DFT results

the reaction SiHCl3* → SiHCl2* + Cl* on Rh(211); optB88-vdW//rev-vdW-DF2 (remark: not checked against measurements); reaction energy (each species adsorbed separately): -1.79 eV
Si0.5Ge0.5(100)-(2×1), with one H on each dimer atom, etch step (*Ge)(*GeH)(*Si)SiH + HF(g) → (*GeH)(*Si)SiHF + *GeH (HF breaking the Si-Ge back bond), at the Si that starts bonded to H at 1.49, Si at 2.36, Ge at 2.40 and Ge at 2.45 Å, whose 2.40 Å bond breaks, 1.22 nm² cell; r2SCAN+rVV10 (remark: one random arrangement of the alloy); Si-F distance at the transition state (a bond that the reaction forms): 1.94 Å; Ge-H distance at the transition state (a bond that the reaction forms): 1.86 Å; F-H distance at the transition state (a bond that the reaction breaks): 1.11 Å; Si-Ge distance at the transition state (a bond that the reaction breaks): 2.84 Å; lower bound on the transition state's imaginary frequency: 639 cm-1
isolated neutral Ti–Ru diatomic system, minimum-energy electronic state among those found; scalar-relativistic r2SCAN; highest occupied orbital energy (0.6 Å apart): -3.13 eV; highest occupied orbital energy (0.7 Å apart): -3.79 eV; highest occupied orbital energy (0.8 Å apart): -4.00 eV; highest occupied orbital energy (0.9 Å apart): -3.87 eV; highest occupied orbital energy (1 Å apart): -3.73 eV; highest occupied orbital energy (1.1 Å apart): -3.65 eV
clean Ru(0001), reaction [C4H9O3P]H* + HfCp(NMe2)3 → [C4H9O3P]Hf(C5H5)(NMe2)2* + HNMe2 (HfCp(NMe2)3 = (cyclopentadienyl)tris(dimethylamido)hafnium) at a full inhibitor layer of butylphosphonic acid (bound by BuPO3H2 → PC4H10O3* + ½ H2; 5.7 per nm²), less one molecule per cell,, 1.57 nm² supercell, gas pressure 10 Pa; transition-state theory on optB88-vdW//r2SCAN+rVV10 (remark: not checked against measurements; a spectator ligand has slipped on or left its metal; an unconfirmed saddle; the reference layer relaxed to a lower form; with estimated vibrations); log10 of the reverse rate constant in s⁻¹ (250 °C): 12.0
Hf0.5Zr0.5O2:In (Pca2₁, 12.5% cation-site substitution, 3.12% of O sites vacant for charge balance), no applied stress, one SQS realization with cell contents Hf14Zr14In4O62; DFT (PBEsol) (remark: not checked against measurements); Hill bulk modulus: 196 GPa; Hill shear modulus: 82 GPa
aqueous Si–C hydrolysis by H2O in SiC or SiCO modeled as a SiF3-CH2CH2SiH3 cluster, 3 additional explicit water molecules, pure water, associative mechanism; ωB97M-V/SMD//B3LYP-D4 (remark: this method missed its lab check); Gibbs energy barrier at 25 °C (largest rise from the reactants or any minimum reached first): 148.3 kJ/mol; log10 of the Eyring rate per bond in s⁻¹ (25 °C, in pure water): -13.2
the aqueous cleavage of the Si-O bond of SiF3-OSiF3 (a cluster model of SiO2) by water, 3 further explicit waters, in pure water, an alternative to the lowest path found, associative path; LC-ωPBE-D3(BJ)/SMD//B3LYP-D4 (remark: this method missed its lab check; rough, as a constrained structure stands in for a saddle); Gibbs energy barrier at 25 °C (largest rise from the reactants or any minimum reached first): 34.8 kJ/mol
isolated neutral Cr–I diatomic system, lowest electronic state found, unrestricted calculation; scalar-relativistic r2SCAN; expectation value of S² (0.7 Å apart): 3.76; expectation value of S² (0.8 Å apart): 0.75; expectation value of S² (0.9 Å apart): 0.75; expectation value of S² (1 Å apart): 3.76; expectation value of S² (1.1 Å apart): 3.76; expectation value of S² (1.2 Å apart): 3.79